unsupported 8-cation-layer (011) slab cleaved from ferroelectric o-HfO₂ (Pca21), polar c axis, F⁻ adsorption on the positive face and H⁺ adsorption on the negative face, 1 of each per 37 Å² surface cell
functional: one-shot HSE06 on r²SCAN+rVV10 orbitals and geometries
remark: not checked against measurements; the bare film is only metastable; sensitive to the arrangement of H
change in ionisation energy from the bare film (from the bulk band edge, mean of both faces): 1.10 eV